Simulation summary

1. Ba2MgC6O6N6 in R-3: HSE06 hybrid DFT calculated direct gap Eg^dir 5.69 eV
2. orthorhombic GeHfS3 in No. 62: vdW-DF-cx ΔEf -1.11 eV atom⁻¹
3. CuNi4Se5 in R3m: r²SCAN+rVV10 ΔEf -0.31 eV atom⁻¹
4. trigonal ordered Mg0.5Zn0.5Mn in No. 156: r2SCAN meta-GGA bulk modulus 62 GPa